First-principles data

Compound & Symmetry & System & Method & Distance from the Cr atom to its nearest neighbour, Se (charge +2) [Å] & Displacement of the Cr atom from the lattice site (charge +2) [Å] & Distance from the Cr atom to its nearest neighbour, Se (charge +1) [Å] & Displacement of the Cr atom from the lattice site (charge +1) [Å] & Distance from the Cr atom to its nearest neighbour, Se (charge 0) [Å] & Displacement of the Cr atom from the lattice site (charge 0) [Å] \\
\hline
ordered Mg$_{0.5}$Zn$_{0.5}$Se & P$\bar{4}$m2 & Cr on the Mg site (Cr$_{Mg}$), chemically ordered alloy & r2SCAN+rVV10 & 2.37 & 0.01 & 2.45 & 0.04 & 2.52 & 0.02 \\